With DFT (PBEsol), we obtain for Br9Cs3PbSn2 (P-3m1) a mixing enthalpy with respect to Pm-3m CsPbBr3 and Pm-3m CsSnBr3 of 0.790 meV atom⁻¹.
Calculations on Br12Cs4Pb3Sn (Im-3m) with PET-OMat-S+D3(BJ) (machine-learned potential) (remark: doubtful: the cell and its end members may not have kept one structure) yield a mixing enthalpy with respect to Pm-3m CsPbBr3 and Pm-3m CsSnBr3 of 0.786 meV atom⁻¹.